Within rev-vdW-DF2, Cu self-diffusion along the coincidence interface of Cu(111) with two sheets of 2H-MoS2 (periodic interface cell with 19:12 surface cells, 6.6° between the lattices, MoS2 strain -0.2% × -0.2%) (remark: the same calculation in r2SCAN missed its lab check; an idealized interface) is found to have a Q along [-101] (formation + migration) of 1.14 eV, a Q along [1-21] (formation + migration) of 1.14 eV and an activation energy in the easiest direction minus the bulk value of -0.70 eV. platinum grain-boundary diffusion along the CSL Σ5 (210)[001] symmetric tilt boundary in face-centred cubic copper was studied in RPBE (remark: the same calculation in r2SCAN missed its lab check), where its Q along [001] (formation + migration) equals 0.98 eV, its Q along [1-20] (formation + migration) equals 1.04 eV, its activation energy in the easiest direction minus the bulk value equals -1.07 eV and its activation energy in the easiest direction minus the bulk value, plus the segregation energy equals -1.28 eV. Within DFT (PBEsol), Cr diffusion along the Σ5 (310)[001] symmetric tilt grain boundary in fcc Au (remark: the same calculation in r2SCAN missed its lab check; may depend on the cell's width) is found to have a Q along [001] (formation + migration) of 1.05 eV. volume diffusion of Cl in BCC W was studied in DFT (PBEsol) (remark: the same calculation in r2SCAN missed its lab check), where its total activation energy for diffusion equals 4.02 eV. Within r2SCAN meta-GGA, silicon volume diffusion in crystalline fcc aluminum (remark: this method missed its lab check) is found to have a total activation energy for diffusion of 1.35 eV. Within r2SCAN meta-GGA, O diffusion along the Σ9 (114)[1-10] symmetric tilt grain boundary in bcc Mo (remark: this method missed its lab check) is found to have a Q along [1-10] (formation + migration) of 0.89 eV and a Q along [22-1] (formation + migration) of 2.39 eV. Within DFT (PBEsol), Ru self-diffusion in bulk hcp Ru (remark: the same calculation in r2SCAN missed its lab check) is found to have a total activation energy for diffusion of 5.57 eV. Within RPBE, H diffusion along the Rh(111)/Ti-terminated TiN(111) coincidence interface (periodic interface cell with 16:13 surface cells, 13.9° between the lattices, TiN strain -0.4% × -0.4%) (remark: the same calculation in r2SCAN missed its lab check; an idealized interface) is found to have a Q along [-101] (formation + migration) of 0.47 eV, a Q along [1-21] (formation + migration) of 0.47 eV, an activation energy in the easiest direction minus the bulk value of 0.09 eV and an activation energy in the easiest direction minus the bulk value, plus the segregation energy of -0.19 eV. Within DFT (PBEsol), Se diffusion in the Σ9 symmetric tilt grain boundary of fcc Ag with (221) boundary plane and [1-10] tilt axis (remark: the same calculation in r2SCAN missed its lab check) is found to have a Q along [1-10] (formation + migration) of 0.66 eV, a Q along [11-4] (formation + migration) of 1.07 eV, an activation energy in the easiest direction minus the bulk value of -0.81 eV and an activation energy in the easiest direction minus the bulk value, plus the segregation energy of -1.17 eV. O diffusion along the Σ3 (111)[1-10] symmetric tilt grain boundary in fcc Rh was studied in DFT (PBEsol) (remark: the same calculation in r2SCAN missed its lab check), where its Q along [1-10] (formation + migration) equals 1.38 eV, its Q along [11-2] (formation + migration) equals 1.38 eV, its activation energy in the easiest direction minus the bulk value equals -0.10 eV and its activation energy in the easiest direction minus the bulk value, plus the segregation energy equals -0.14 eV.